Computed values

r2SCAN on r2SCAN+rVV10 geometries run on hydroxylated (-111) surface of monoclinic HfO2 with 2.3 terminal and 2.3 bridging OH groups per nm², O atom (bonded to C, and to Hf of the surface; O-C 1.16 Å, O-surface Hf 2.50 Å) of intact adsorbed Co(CO)3(NO), coverage 0.76 per nm² (remark: a bond of the surface opens) finished: Q_Bader of O (ground state) = -1.23 e, net Bader charge of the core-ionized oxygen atom, core-hole charge included = -0.74 e, number of electrons gained by the adsorbate on core-hole formation from Bader analysis, which overestimates the charge transfer = 0.19
r²SCAN run on hexagonal lanthana, Ge on the La site neighboring the O vacancy (Ge_{La}–V_{O}), charge +1, on the O site with 4 La at 2.37 to 2.45 Å, atom: O with 1 Ge at 1.92 Å and 3 La at 2.37 to 2.41 Å, 1.9 Å from the defect finished: QTAIM atomic charge of O in the ground state = -1.38 e, O Bader charge variation ΔQ with respect to the perfect lattice = -0.01 e
r2SCAN on r2SCAN+rVV10 geometries run on clean (10-10) surface of β-Si3N4, O atom (bonded to O, and to Si of the surface; one of 2 alike) of intact adsorbed O3, coverage 0.76 per nm² (remark: a bond of the surface opens; less sure, as electrons probably drifted into a level that the hole pulls down) finished: net Bader charge of the core-ionized oxygen atom, core-hole charge included = -0.45 e, number of electrons gained by the adsorbate on core-hole formation from Bader analysis, which overestimates the charge transfer = 0.35
r2SCAN on r2SCAN+rVV10 geometries run on bare Cu2O(111), surface O atom (bonded to 2 Cu, and to Si of the adsorbate; 0.1 Å above the adsorbate-free surface's top heavy atom) beside reacted Si2H6 (split into SiH3 (on Cu and O) and SiH3 (on Cu)), coverage 0.81 per nm² (remark: another termination may be more stable; the surface is metastable, as it has a lower form; includes a rearrangement of the slab; other products may be lower) finished: Q_Bader of O (ground state) = -1.43 e, net Bader charge of the core-ionized oxygen atom, core-hole charge included = -0.89 e